Calculated properties

Q: What does HISS + transition-state theory with a kT/h prefactor give for a vacant O site near the amorphous Al$_2$O$_3$/monolayer WSe$_2$ interface (2.1 Å into the amorphous Al2O3 from interface 1, total charge +1, reaction: H in the O vacancy → the vacancy + H on a nearby anion) (remark: one path at one site in one model; may include a change elsewhere in the stack; the reactants have a lower arrangement; not checked against measurements)?
A: The log10 of the ZPE-corrected forward rate constant in s⁻¹ at 125 °C is -20.5 and the log10 of the ZPE-corrected forward rate constant in s⁻¹ at 400 °C is -6.6.

Task: estimate the DFT (r2SCAN) result for a Zn atom (bonded to 4 O and 1 H; to 5 O without the defect; 1.82 Å from the defect) at an O vacancy holding two H (charge 0; as two H on metals; the missing O was bonded to 2 Ga and 1 Zn; nearest metals Ga at 1.7 Å, Ga at 1.9 Å, Zn at 2.0 Å, Zn at 3.0 Å and Ga at 3.1 Å) in amorphous Ga-Zn-O with Ga:Zn = 2:1 (remark: such values missed their lab check; a learned potential made the glass).
Answer: nuclear quadrupole coupling constant C_Q of ⁶⁷Zn 26.6 MHz and asymmetry parameter of the nuclear quadrupole interaction 0.47

Q: What does DD-PBE0 on HSE06 geometries give for an interstitial Rh atom ($\mathrm{Rh_{i}}$) in alpha-aluminium oxide (charge 0, spin 1/2, about C1 symmetry, nucleus: Al with 5 O at 1.80 to 1.98 Å, 2.42 Å from the atom with the most spin)?
A: The aluminum-27 nuclear quadrupole coupling eQV_zz/h is 5.30 MHz and the Voronoi spin population of the atom is -0.010 electrons.

Task: estimate the hybrid DFT (HSE06) result for the C–vacancy complex (CO–VO) in monoclinic gallia (charge -1, spin 1/2, on the O site with 3 Ga at a mean 1.91 Å and the O site with 4 Ga at a mean 2.01 Å, about Cs symmetry, nucleus: O with 3 Ga at 1.83 to 1.93 Å, 1.86 Å from the atom with the most spin, mean of 2 alike) (remark: this charge is never the stable one).
Answer: ¹⁷O hyperfine coupling (A$_{xx}$ + A$_{yy}$ + A$_{zz}$)/3 -55.8 MHz, anisotropic ¹⁷O hyperfine coupling constant b (A∥ = a + 2b) -10.9 MHz, electric quadrupole interaction constant eQV_zz/h of O-17 6.69 MHz, nuclear quadrupole coupling asymmetry η 0.14, Voronoi spin population of the atom 0.066 electrons and integrated s spin density inside the atomic PAW sphere 0.006 electrons

Task: estimate the DFT (r2SCAN) result for an O atom (bonded to 1 In and 3 Ga; to 1 In and 2 Ga without the defect; 3.31 Å from the defect) at an O vacancy (charge +2; the missing O was bonded to 2 In and 1 Ga; nearest metals Ga at 2.6 Å, In at 2.6 Å, In at 2.8 Å, In at 3.2 Å and In at 3.4 Å) in amorphous In-Ga oxide (In:Ga = 2:1) (remark: not checked against measurements; a learned potential made the glass; includes a lasting rearrangement of the glass; without the cell's charged background, about 0.2 eV higher per unit of positive charge; with the core hole its sign may differ).
Answer: initial-state O 1s core-level shift (CLS) from the mean O binding energy in the defect-free film 0.49 eV and initial-state O 1s core-level binding energy shift relative to the same atom in the defect-free structure 0.22 eV

Task: estimate the r2SCAN with half a core hole result for an O atom (neighbours Ga at 1.87 Å (which has 4 O), Zn at 2.02 Å (4 O), Ga at 2.15 Å (5 O), Zn at 2.20 Å (4 O)) in amorphous In-Ga-Zn-O (In:Ga:Zn = 1:4:1) (non-defective cell, melt-quench realization 4, spectrum broadened by 1 eV, photon energies calibrated using the experimental ZnO peak) (remark: not checked against measurements; a learned potential made the glass).
Answer: absolute height of the 1st of 2 peaks in the oxygen K-edge absorption spectrum 1.45 Mb and O K-edge XANES peak height (absolute cross section, 2nd of 2 peaks) 0.78 Mb

Task: estimate the harmonic transition-state theory on RPBE//rev-vdW-DF2 result for the reaction Pt(CH3)2(CO)2* → Pt(CH3)2(CO)* + CO* on Si-terminated PtSi(011) (axes b < a < c) precovered with 3.8 N(CH3)2 per nm² (surface cell area 1.58 nm²) (remark: may be too fast, as any rise to the separated fragments isn't counted; the reactant is unbound in this method, so this means little).
Answer: log₁₀ of the forward rate constant k$_f$ (s⁻¹) at 200 °C 8.6, log₁₀ of the forward rate constant k$_f$ (s⁻¹) at 300 °C 9.5 and log₁₀ of the forward rate constant k$_f$ (s⁻¹) at 400 °C 10.2

Task: estimate the DFT (r2SCAN) result for the F–Mn complex (FN–MnGa) in gallium(III) nitride (GaN) (ground-state structure at each charge state q) (remark: not checked against measurements).
Answer: P$_{min}$ (q = +2, E$_F$ at VBM), lowest principal value of the elastic dipole tensor P$_{ij}$ (P > 0 for expansion) 0.2 eV, median eigenvalue of P$_{ij}$ for q = +2 and E$_F$ = E$_v$ (positive = lattice expansion) 12.6 eV and highest principal component of the elastic dipole tensor, P$_{max}$ (charge state +2, Fermi level at the valence band maximum, positive for expansion of the host) 15.1 eV

Task: estimate the optB88-vdW//rev-vdW-DF2 result for bond scission in SiH$_3$SiH* to give SiH$_3$* and SiH* on NiSi(010) with a mixed Ni–Si termination (axis convention b < a < c) (remark: not checked against measurements; a pose with a barely broken bond is lower).
Answer: ΔE$_r$ (each adsorbed species calculated separately) -0.10 eV

Q: What does ωB97M-V//ωB97X-D3(BJ) give for the gas-phase dissociation GaH2(hmds)⁻ → GaH2⁻ + hmds (hmds: bis(trimethylsilyl)amido) (remark: not checked against measurements)?
A: The ΔE$_{diss}$(0 K) is 3.34 eV.

Task: estimate the RPBE//rev-vdW-DF2 result for the bond-breaking step that turns adsorbed SiCl$_2$N(CH$_3$)$_2$ into adsorbed SiClN(CH$_3$)$_2$ plus chlorine adatom on Si/Ti-terminated Ti$_5$Si$_3$(0001) (remark: not checked against measurements; the program warned about an electronic state).
Answer: ΔE$_r$ (each adsorbed species calculated separately) -1.15 eV

Task: estimate the PBE0-D3(BJ)/SMD//B3LYP-D4 result for the aqueous-phase oxidation of Si(SiH$_3$)(OH)$_2$-SiH$_3$ (a model cluster for silicon) by HO$_2$⁻ at the Si-Si bond (1 extra explicit H2O, etchant concentration 1 mol/L, multi-step oxidative route) (remark: this method missed its lab check; with so few waters the separated reactants lie too high, so the etchant seems too reactive).
Answer: ΔG of the reactant complex vs. separated reactants (25 °C) -15.1 kJ/mol, ΔG$_{IM}$ relative to the sum of the isolated reactants (adduct intermediate, T = 25 °C) -4.8 kJ/mol, free energy of the second transition state (Si–O bond forming, Si–Si and O–O bonds breaking, hydrogen transfer) with respect to the isolated reactants at 25 °C -2.3 kJ/mol and free energy of the product complex with respect to the isolated reactants at 25 °C -535.3 kJ/mol

Task: estimate the DFT (PBEsol) result for P diffusion along the Σ13 (31-40)[0001] symmetric tilt grain boundary in hcp Ru (remark: the same calculation in r2SCAN missed its lab check).
Answer: relative energy of substitutional P, referenced to the most stable P state there 0.00 eV, energy of the P_Ru–V_Ru pair relative to the most stable P state there 1.19 eV and interstitial or interstitialcy P defect energy, with the most stable P state there as zero 0.86 eV

Task: estimate the r2SCAN on PBEsol geometries result for germanium atoms randomly occupying rhodium lattice sites in metallic rhodium (Rh) (Fm$\bar{3}$m) (defect-to-lattice-site ratio 2.9:100).
Answer: approximate Rh share of the projected DOS at the Fermi level 100 % and approximate Ge share of the projected DOS at the Fermi level 0.0 %

Task: estimate the PBEsol ΔSCF on r2SCAN+rVV10 geometries result for a C atom (bonded to 3 H and In; one of 3 alike) of intact adsorbed InMe3 on bare anatase TiO2(101) (coverage 0.86 per nm²) (remark: not checked against measurements).
Answer: C 1s XPS chemical shift vs. gas-phase In(CH3)3 (C bonded to 3 H and In) -1.08 eV

Q: What does ωB97M-V/SMD//B3LYP-D4 give for hydrolytic cleavage of the silicon–nitrogen bond of the SiCN model compound Si(CH$_3$)$_3$-NHSiH$_3$ facilitated by aqueous NH$_3$ (with 3 extra explicit water molecules and 1 M etchant, via an associative route) (remark: this method missed its lab check; in ωB97M-V/SMD it lies below a neighboring minimum, so is no barrier from that side)?
A: The Gibbs free energy of TS2 (Si–N bond cleavage with H transfer) relative to the separated reactants at 25 °C is 105.9 kJ/mol.

Q: What does LC-ωPBE-D3(BJ)/SMD//B3LYP-D4 give for the aqueous cleavage of the Si-Ge bond of Si(GeH3)(SiH3)(OH)-GeH3 (a cluster model of SiGe) by HF2⁻ (3 further explicit waters, etchant at 1 mol/L, associative path) (remark: this method missed its lab check)?
A: The ΔG of the reactant complex vs. separated reactants (25 °C) is 21.9 kJ/mol, the Gibbs activation energy ΔG‡ of TS1 measured from the separate reactants (2 H transfers with formation of the Si-F bond, 25 °C) is 64.8 kJ/mol, the G(first intermediate, adduct) − G(separated reactants) at 25 °C is 50.4 kJ/mol, the Gibbs free energy of the second intermediate (bond cleaved, new group on the central atom) relative to the separated reactants at 25 °C is 68.5 kJ/mol and the free energy of the product complex with respect to the isolated reactants at 25 °C is -61.3 kJ/mol.

Task: estimate the HSE06-D3(BJ)//r2SCAN+rVV10 result for the etch step (*O)SiF3 + *Si-F → *O-*Si + SiF4(g) (SiF4 leaving, with a neighbour's F; once the site has reacted with 1 HF) on α-quartz SiO$_2$(0001) with 9.7 × 10¹⁴ F atoms/cm² (1.44 nm² surface cell) (remark: r2SCAN+rVV10 missed its lab check on barriers).
Answer: reaction barrier height 3.04 eV and transition-state energy relative to the adsorbed products 0.77 eV

Task: estimate the optB88-vdW//rev-vdW-DF2 result for the dissociation of adsorbed Al(CH$_3$)$_3$ into adsorbed Al(CH$_3$)$_2$ and CH$_3$ on the Al/Ni-terminated NiAl(110) surface bearing 3.2 CH$_2$CHCH$_2$ per nm² (surface cell area 0.94 nm²) (remark: this method puts whole depositions too far uphill).
Answer: ΔE$_r$ (each adsorbed species calculated separately) -0.16 eV

Q: What does r2SCAN with half a core hole give for an O atom (neighbours Ga at 1.81 Å (which has 4 O), Ga at 1.93 Å (5 O), Zn at 1.97 Å (4 O); 2.85 Å from the defect) at an O vacancy (charge +2; the missing O was bonded to 2 Ga and 1 Zn; nearest metals Ga at 1.6 Å, Ga at 2.4 Å, Zn at 2.8 Å, Ga at 3.4 Å and Ga at 3.6 Å) in amorphous Ga-Zn-O with Ga:Zn = 5:1 (1 eV smearing, energy calibration from the experimental ZnO peak position) (remark: not checked against measurements; a learned potential made the glass)?
A: The absolute height of the 1st of 3 peaks in the oxygen K-edge absorption spectrum is 1.39 Mb, the O K-edge XANES peak height (absolute cross section, 2nd of 3 peaks) is 0.69 Mb and the O K-edge absorption cross section at the 3rd of 3 peaks is 0.63 Mb.

Task: estimate the HISS result for an N dangling bond (backed by two Si and one Ga) with added H near the interface of Si3N4 on the polar faces of GaN (1.1 Å into the amorphous Si3N4 from interface 1, the Ga face, (0001), of GaN against Si3N4) (remark: one site in one model; a lower structure may be missing; not checked against measurements).
Answer: reaction energy ΔE of passivation by atom exchange with H$_2$ molecules, for a Fermi level in the middle of the GaN band gap (ΔE < 0 if exothermic) -1.96 eV

Task: estimate the ωB97M-V/SMD//B3LYP-D4 result for aqueous-phase scission of the silicon–oxygen bond in SiF$_3$-OSiH$_3$ (a molecular model for SiO$_2$) by the F⁻ ion (1 explicit waters beyond the reactants, c(etchant) = 1 mol/L, associative) (remark: this method missed its lab check; no saddle was found, so a constrained structure stands in for it; with so few waters the separated reactants lie too high, so the etchant seems too reactive).
Answer: Gibbs energy of activation for TS1 measured from the separated reactants (Si-O formation and H transfer, 25 °C) 26.6 kJ/mol

Task: estimate the PBEsol ΔSCF on r2SCAN+rVV10 geometries result for a C atom (bonded to O and Cr; one of 3 alike) of intact adsorbed Cr(CO)6 on Mo(110) (clean surface) (adsorption density 0.89 nm⁻²) (remark: its lab check passed, but had no case like this).
Answer: binding energy of the C 1s photoemission line (zero at the Fermi level, calibrated using one measured line) 286.16 eV

Q: What does optB86b-vdW on r2SCAN geometries give for Au migration by the vacancy mechanism in MoN (Pnma) (on Mo's site, paired with a vacancy of Mo, axes b < c < a) (remark: the same calculation in r2SCAN missed its lab check; the perfect host can distort, which makes this less sure; a structure wasn't relaxed in its final electronic state)?
A: The Q at fixed vacancy concentration is 2.31 eV.